First-principles data

Task: estimate the vdW-DF-cx result for CuCo2O2S2 (space group Imma) (+0.5% uniaxial strain along [001]) (remark: doubtful).
Answer: near-Fermi-level density of states (DOS, window half-width ≈ 0.4 eV) 0.566 states/eV per atom

Task: estimate the MACE-MPA-0+D3(BJ) (machine-learned potential) result for LiCu7O4 (lithium copper oxide) (space group P2/m, #10).
Answer: volume 12.7 A^3/atom

Task: estimate the PBE result for WMoN2 (space group P63/mmc).
Answer: near-Fermi-level density of states (DOS, window half-width ≈ 0.2 eV) 0.359 states/eV per atom

Task: estimate the PBE result for a 2D sheet of germanium selenide (GeSe) (biaxial strain ε_∥ = +3%) (remark: without LO-TO splitting).
Answer: ω_max(Γ) 238 1/cm

Task: estimate the PBE result for MgSn2O5 (magnesium tin oxide) (space group Cmcm, #63) (remark: doubtful).
Answer: m_h* (harmonic average over directions) 1.753 m0

Q: What does LDA give for SnMoTe4 (tin molybdenum telluride) (space group P2/m, #10)?
A: The near-Fermi-level density of states (DOS, window half-width ≈ 0.2 eV) is 0.673 states/eV per atom.

Q: What does rVV10 give for PtNi3Si4 (platinum nickel silicide) (space group Pm, #6)?
A: The volume is 13.3 A^3/atom.

Q: What does HSE06@PBE give for CaB2PtO6 (space group R-3) (+1.5% biaxial strain in the (10-10) plane)?
A: The calculated smallest valence-to-conduction band gap at the same k-point is 3.946 eV.